In experiments on Cs2Se (phase not stated), the density is 4.39 g/cm³ (pycnometric). PBEsol predicts that Cs2Se (#194) has an a of 5.928 Å, a unit-cell edge length c of 7.800 Å, a mass per unit volume of 4.824 g/cc and a mean nearest-neighbour (NN) spacing of 3.582 Å.